Computed values

Sr3Ga2As4 (space group C2/c), at 300 K
functional: r²SCAN+rVV10
median free path ℓ of the phonons that carry heat: 32 nm
v_median of heat-carrying phonons: 2.3 km/s
κ-weighted median phonon relaxation time: 12 ps

BaRh(PO4)2 (space group C2/m), at 600 K
functional: r2SCAN meta-GGA
median free path ℓ of the phonons that carry heat: 1.2 nm
v_median of heat-carrying phonons: 2.2 km/s
κ-weighted median phonon relaxation time: 0.54 ps

IrMgBa2O6 (space group #225), at 300 K
functional: r2SCAN meta-GGA
median free path ℓ of the phonons that carry heat: 52 nm
v_median of heat-carrying phonons: 3.0 km/s
κ-weighted median phonon relaxation time: 16 ps

Co2SiO4 (space group Fd-3m), at 300 K
functional: r²SCAN+U
median free path ℓ of the phonons that carry heat: 74 nm
v_median of heat-carrying phonons: 4.0 km/s
κ-weighted median phonon relaxation time: 15 ps

AlNaSi2O6 jadeite, at 600 K
functional: r2SCAN meta-GGA
median free path ℓ of the phonons that carry heat: 10 nm
v_median of heat-carrying phonons: 4.4 km/s
κ-weighted median phonon relaxation time: 2.4 ps

WMgO4 (space group #13), at 600 K
functional: r2SCAN meta-GGA
median free path ℓ of the phonons that carry heat: 11 nm
v_median of heat-carrying phonons: 2.6 km/s
κ-weighted median phonon relaxation time: 4.0 ps

CrGeTe3 (space group R-3), at 600 K
functional: r²SCAN+rVV10
median free path ℓ of the phonons that carry heat: 45 nm
v_median of heat-carrying phonons: 2.0 km/s
κ-weighted median phonon relaxation time: 21 ps

InY3O6 (space group #148), at 600 K
functional: r2SCAN meta-GGA
median free path ℓ of the phonons that carry heat: 42 nm
v_median of heat-carrying phonons: 3.2 km/s
κ-weighted median phonon relaxation time: 12 ps